According to r2SCAN, the Si11 Yb8 (011) surface (Imm2) (top layer Si, then YbSi and, on the other side, top layer Si, then Yb) has a surface energy γ̄ (mean of top and bottom surfaces) of 1.12 J m⁻² and a half the trace of the mean surface stress tensor (tensile positive) of 1.2 N/m.
At the r2SCAN level, the (100) surface of Co4Al3Si (P4/mmm) (ending in 4 Co over Al3Si and, on the other side, ending in Al3Si over 4 Co) shows a surface energy γ̄ (mean of top and bottom surfaces) of 2.67 J m⁻² and a half the trace of the mean surface stress tensor (tensile positive) of 2.5 N/m.
At the r2SCAN level, the Al18 Mg3 Mo2 (110) surface (Fd3̄m) (top layer 3 Al, then 2 Al and, on the other side, top layer Mg₂MoAl₄, then 3 Al) shows a surface energy γ̄ (mean of top and bottom surfaces) of 1.28 J m⁻² and a half the trace of the mean surface stress tensor (tensile positive) of 1.5 N/m.
According to r2SCAN, the N4 O1 Ti8 (100) surface (P4̄m2) (top layer Ti₄N₂, then Ti₄ON₂ and, on the other side, top layer Ti₄ON₂, then Ti₄N₂) has a surface energy γ̄ (mean of top and bottom surfaces) of 1.70 J m⁻² and a half the trace of the mean surface stress tensor (tensile positive) of 3.7 N/m.